First-principles data

Calculations on an O atom (bonded to 1 In, 1 Ga and 1 Zn at 1.83 to 2.10 Å) (the lower in coupling of 2 such) in non-crystalline InGaZnO<sub>4</sub> formed by cooling at 3 kelvin per picosecond (defect-free, melt-quenched sample 1) with r2SCAN with semicore states (remark: such values missed their lab check; a learned potential made the glass) yield a C_Q (e²qQ/h) of ¹⁷O of 4.70 MHz.